Simulation summary

r2SCAN meta-GGA run on Ni at the Σ7 (321)[-111] symmetric tilt grain boundary in fcc Rh, most stable site, one solute atom per 0.81 nm² finished: nearest Rh neighbor distance of the Ni solute = 2.41 Å, net atomic charge of the Ni solute (Bader) = 0.17 e, Hirshfeld-partitioned magnetic moment of solute Ni = 0.60 μ_B, V_Voronoi of the Ni solute = 13.2 Å³